Computed values

HZO in P4̄m2 (+1.5% (001) biaxial strain) was studied in SevenNet-0+D3(BJ) (machine-learned potential), where its total energy per atom referenced to zero strain equals 8.373 meV per atom and its average in-plane normal stress (+ tensile, − compressive) equals 7.899 GPa.

BaPbSn₂O₆ in P4/mmm (+1.6% [110] uniaxial strain) was studied in r²SCAN, where its total energy per atom referenced to zero strain equals 2.489 meV per atom and its uniaxial stress (tension positive) equals 3.799 GPa.

Within PET-OMAD-S (machine-learned potential), ScIn₂AlN₄ in P4mm (+2.4% [110] uniaxial strain) is found to have a total energy per atom referenced to zero strain of 4.563 meV per atom and a uniaxial stress (tension positive) of 5.133 GPa.

Within rigid-ion Morse (force field), GeSi₂O₆ in C2 (-1.6% (001) biaxial strain) is found to have a total energy per atom referenced to zero strain of 1.700 meV per atom and an average in-plane normal stress (+ tensile, − compressive) of -1.264 GPa.

Within MACE-MPA-0 (machine-learned potential), NbVNi₆ in C2/m (-2% [001] uniaxial strain) is found to have a total energy per atom referenced to zero strain of 2.422 meV per atom and a uniaxial stress (tension positive) of -3.109 GPa.

FeCoGeSi in P2₁ (ε_biax = +1.5% in the (001) plane, all other strains zero) was studied in PET-OMat-S (machine-learned potential), where its total energy per atom referenced to zero strain equals 6.315 meV per atom and its average in-plane normal stress (+ tensile, − compressive) equals 5.508 GPa.

CuAu-ordered Ga2AsSb in P-4m2 (+1.5% uniaxial strain along [001]) was studied in MACE-MPA-0 (machine-learned potential), where its total energy per atom referenced to zero strain equals 0.900 meV per atom and its uniaxial stress (tension positive) equals 0.728 GPa.

Within PBE+D3(BJ), BiSb₃Te₆ in R3m (+1% (0001) biaxial strain) is found to have a total energy per atom referenced to zero strain of 1.274 meV per atom and an average in-plane normal stress (+ tensile, − compressive) of 0.644 GPa.